Q: What does RPBE give for F segregant at the Σ11 (113)[1-10] STGB in fcc Ir (solute concentration at the boundary of 1 atom/0.86 nm²) (remark: the same calculation in r2SCAN missed its lab check)?
A: The minimum segregation energy over all sites, relative to a substitutional site in bulk Ir (negative if bound) is -1.08 eV.